DFT results

Compound  Space group  Theory  Remark  Effective mass of electrons [m₀]
Ag3Cl2At  Imm2  PBEsol+SOC  -  0.13
Ga4TeS3H4  P1, triclinic  PBEsol+D3(BJ)  doubtful: it relaxed to a cell whose proportions differ from the given one's by over 8%  0.41
Ga3Al2P4N  R3m, rhombohedral  HSE06  -  0.15
Li2InScSe3S  P1, triclinic  LDA  -  0.78